H_i in amorphous InGaZnO$_4$ with a low mass density of 4.75 g/cm³ by HISS (remark: a learned potential made the glass; not checked against measurements; some of its traps are shallow in r2SCAN, and may ionise in a larger cell) => site-to-site variation (standard deviation) of the +1/-1 defect level 0.22 eV, std. dev. of ε(+1/-1) across sites, each charge state taken after any hop to lower energy 0.20 eV
O vacancy filled by one H in amorphous In-Ga-Zn oxide, In:Ga:Zn atomic ratio 2:1:2 by DFT-r2SCAN (remark: a learned potential made the glass; not checked against measurements; the RPA puts such levels lower in energy; leaves out sites that trap nothing; some of its traps are shallow in r2SCAN, and may ionise in a larger cell) => site-to-site variation (standard deviation) of the +1/-1 defect level 0.17 eV, std. dev. of ε(+1/-1) across sites, each charge state taken after any hop to lower energy 0.23 eV